DFT results

## rhombohedral Al₂YLaO₆ (R32, No. 155)
SevenNet-l3i5 (machine-learned potential) results
volume per atom: 11 Å³/atom

## monoclinic VYF₇ (P2₁/m, No. 11)
PBE+U results
magnetic moment: 0.1 Bohr magnetons per atom

## CoNi2CuAl4 (Pmmm)
DFT-PBEsol results
average DOS within approximately ±0.2 eV of the Fermi level: 0.458 states/eV per atom

## B2NP (P-6m2)
DFT (LDA) results
elastic constant C33: 34.48 GPa
elastic constant C44: 12.15 GPa

## rhombohedral RuCdP₂ (R3m, No. 160)
DFT (r2SCAN) results
mean Fermi velocity ⟨v_F⟩: 3.744 10⁵ m/s

## KLiMn3O6 (C2)
SevenNet-0+D3(BJ) (machine-learned potential) results
volume per atom: 12 Å³/atom

## cubic GeTiO₃ (Pm3̄m, No. 221)
DFT-PBE results
remark: doubtful
harmonic average of the effective mass of holes over crystal directions: 1.501 m_e

## tetragonal Ga₂InPSb₂ (I4̄m2, No. 119)
DFT (LDA) results
enthalpy of formation: -0.1 eV atom⁻¹